DFT results

rhombohedral Cd7ZnSeTe7 (#160); HSE06 hybrid DFT; calculated minimum vertical band gap 1.244 eV
orthorhombic CaBF5 (#31); HSE12; calculated minimum vertical band gap 10.76 eV; median optical transition energy E_med 20.36 eV